Simulation summary

compound, case, method, remark, energy change on segregation from an interstitial site in bulk NiAl (negative if energetically favourable) [eV]
interstitial F at the Σ5 (210)[001] symmetric tilt grain boundary in CsCl-type NiAl, "most stable interstitial site, one solute atom per 0.73 nm²", r2SCAN, not checked against measurements, -2.04